1. NiCo2CuSn2 (No. 71): PET-OMat-S (machine-learned potential) (remark: without LO-TO splitting) highest optical phonon frequency at Γ 239 1/cm
2. C20H10N2 (P-1), at 6 GPa: PET-OMat-S+D3(BJ) (machine-learned potential) (remark: without LO-TO splitting) highest optical phonon frequency at Γ 3226 1/cm
3. Mg7MnO8 (P4/mmm): rigid-ion Morse (force field) (remark: without LO-TO splitting) highest optical phonon frequency at Γ 668 1/cm
4. CuGaTi2Se6 (No. 146): MACE-MPA-0 (machine-learned potential) (remark: without LO-TO splitting) highest optical phonon frequency at Γ 215 1/cm